Simulation summary

A pair made of substitutional germanium and copper in an interstitial position in Si (M<sub>tot</sub> = 0 μ_B at q = +1, M<sub>tot</sub> = 1 μ_B at q = 0) was studied in DD-r2SCAN + one-dimensional multiphonon theory with HSE06 coupling (remark: from an extrapolated curve; other routes probably dominate; such values missed their lab check badly, and real capture can be far faster), where its direct multiphonon capture cross-section at 300 K (electron capture at charge +1) equals 6.6e-17 cm².
Nitrogen in an interstitial position in 3C-SiC [F-43m, cubic] (M<sub>tot</sub> = 0 μ_B at q = +1, M<sub>tot</sub> = 1 μ_B at q = 0) was studied in DD-r2SCAN + one-dimensional multiphonon theory with HSE06 coupling (remark: the spin is unsure; a lower electronic state was found; other routes probably dominate; such values missed their lab check badly, and real capture can be far faster), where its direct multiphonon capture cross-section at 300 K (electron capture at charge +1) equals 4.9e-23 cm².
Within r2SCAN + one-dimensional multiphonon theory with HSE06 coupling, Ti on Hf's site next to interstitial N in monoclinic HfO2 [P21/c] (net spin 0 μB at charge -1 and 1 μB at charge -2, in a metastable form at charge -2) (remark: one charge is never the lowest (negative U); one vibration describes it poorly; such values missed their lab check badly, and real capture can be far faster) is found to have a direct multiphonon capture cross-section at 300 K (electron capture at charge -1) of 1e-16 cm².
Substitutional cobalt on the gallium site in beta-Ga<sub>2</sub>O<sub>3</sub> [C2/m, monoclinic] (gallium site having 6 oxygen neighbours, mean distance 2.00 Å, excess of spin-up over spin-down worth 0 μB at charge 0 and 1 μB at charge -1, charge -1 relaxed to a metastable form) was studied in HSE06 + one-dimensional multiphonon theory (remark: the spin is unsure; a lower electronic state was found; a real capture probably passes through an excited state; the host also self-traps holes; other routes probably dominate; such values missed their lab check badly, and real capture can be far faster), where its direct multiphonon capture cross-section at 300 K (hole capture at charge -1) equals 6.4e-22 cm², its direct multiphonon capture cross-section at 150 K (hole capture at charge -1) equals 1.2e-22 cm², its direct multiphonon capture cross-section at 450 K (hole capture at charge -1) equals 6.2e-21 cm², its direct multiphonon capture coefficient at 300 K (hole capture at charge -1) equals 3.9e-15 cm³/s and its activation energy of the capture cross-section near 300 K (hole capture at charge -1) equals 0.12 eV.
A pair made of substitutional silicon on the gallium site and hydrogen in an interstitial position in GaN (M<sub>tot</sub> = 1 μ_B at q = +1, M<sub>tot</sub> = 0 μ_B at q = 0) was studied in DD-r2SCAN + one-dimensional multiphonon theory with HSE06 coupling (remark: one charge is never the lowest (negative U); the pair isn't bound at some charges; from an extrapolated curve; such values missed their lab check badly, and real capture can be far faster), where its direct multiphonon capture cross-section at 300 K (hole capture at charge 0) equals 1.5e-15 cm².
Substitutional zinc on the tin site in rutile SnO<sub>2</sub> [P4<sub>2</sub>/mnm, tetragonal] (M<sub>tot</sub> = 1 μ_B at q = -1, M<sub>tot</sub> = 0 μ_B at q = -2) was studied in HISS + one-dimensional multiphonon theory with HSE06 coupling (remark: from an extrapolated curve; near or past the s-wave limit, so it only shows fast capture; such values missed their lab check badly, and real capture can be far faster), where its direct multiphonon capture cross-section at 300 K (hole capture at charge -2) equals 5.7e-13 cm².